First-principles data

monoclinic SnCdK2S4 (space group C2); r2SCAN; shortest distance from K to its first shell of neighbours: 3.042 Å; longest distance from K to its first shell of neighbours: 3.546 Å